Computed values

crystal  symmetry  system  theory  remark  result  lab value
Dy  P63/mmc  (10-13) surface  r²SCAN+rVV10  -  surface energy per unit area 1.22 J/m²  -
Cu2NiSiO5  C2/c  temperature: 300  Boltzmann equation in r²SCAN+U  without scattering by spins  directionally averaged κL at room temperature (BTE, r2SCAN+U) 2.59 W/m-K; smallest principal value of the lattice thermal conductivity tensor at room temperature from the Boltzmann transport equation with r²SCAN+U 1.89 W/m-K; κ_lat anisotropy ratio (max/min) at room temperature from BTE calculations using r2SCAN with a Hubbard U correction 1.93  -
strontium tin oxide (SrSnO3)  R-3, no. 148  -  r2SCAN meta-GGA  -  total magnetic moment per atom 0.00 Bohr magnetons per atom  -
BiMgF6  R-3  -  HSE06 with independent particles, at long wavelengths  -  Δn(ω→0) (IPA on HSE06 bands) 0.003; n(0) (HSE06, IPA) 1.59  -
Sc12Ni6Si(100) surface  Im-3, no. 204  -  r2SCAN meta-GGA  -  vacuum work function 3.30 eV  -
La3Al5O12  Ia-3d, no. 230  temperature: 300, grain: 20, mass of: La, mass: 45.0  Boltzmann equation in r²SCAN, with La's mass set to 45  -  wave-like tunneling fraction of the lattice thermal conductivity at room temperature from the Boltzmann transport equation in r2SCAN with the mass of one element altered 16.36 %; Γ_4ph/Γ_total of heat-carrying phonons at room temperature (r2SCAN, BTE, mass of one element changed) 2.1 %; phonon mean free path at 50% cumulative lattice thermal conductivity at room temperature (BTE, r2SCAN, one element's mass changed) 66.5 nm; lattice thermal conductivity along the a axis at room temperature from the Boltzmann transport equation in r2SCAN with the atomic mass of one element changed 8.96 W/m-K; b-axis lattice thermal conductivity at room temperature (BTE, r2SCAN) with the atomic mass of one element changed 8.96 W/m-K; c-axis lattice thermal conductivity at room temperature from the Boltzmann transport equation in r2SCAN with the atomic mass of one element altered 8.96 W/m-K  -
ErAsTe(101) surface  Pnma, no. 62  -  r²SCAN+rVV10  4f levels left out  E_vac − E_VBM 4.33 eV  -
Ti5CuSb3(0001) surface  P6_3/mcm, no. 193  -  r2SCAN meta-GGA  -  vacuum work function 3.45 eV  -
YThAs2  R-3m, no. 166  -  r²SCAN+rVV10  -  crystal density 7.61 g/cm3; decomposition energy ΔEd (compound minus competing phases) 6 meV per atom; atomization energy per atom 5.91 eV per atom; DOS at EF 0.36 per eV per atom  -
cubic zinc monosulfide  -  temperature: 300  r²SCAN+rVV10  -  lattice thermal conductivity κL in the c direction at room temperature from the phonon BTE with the r2SCAN functional 38.61 W/m-K  thermal conductivity 26.6 W/(m K) (sphalerite)
chalcopyrite copper thiogallate  -  temperature: 600, bands: hse06, carriers: electrons, doping: 19  strained cells' stresses (r²SCAN+rVV10)  -  longitudinal modulus CL as entered in AMSET 142 GPa  -
Be2Sn2SbP3  C2  -  r²SCANh  -  theoretical E_gap 1.05 eV  -
lithium scandium bromide (Li3ScBr6)  C2, no. 5  -  HSE06 hybrid DFT  -  V/N 26.3 Å3/atom  -
Pd5Al6(11-20) surface  P-3m1, no. 164  -  r2SCAN meta-GGA  -  surface energy per unit area 1.37 J/m²  -
SrTcN3  C2/c, no. 15  -  r2SCAN meta-GGA  -  total magnetic moment per atom 0.00 Bohr magnetons per atom  -
MgAs2O6  P-31m  -  r²SCAN with the gap of HSE06, with independent particles  -  imaginary refractive index k of the film at 365 nm 0.00; film refractive index at 365 nm 1.89  -